First-principles data

## SnGeS4 (No. 82)
HSEsol results
remark: doubtful: it includes the strain energy of another functional's geometry
energy relative to the composition-weighted average of GeS2 and SnS2 in their I-42d forms: -4.376 meV per atom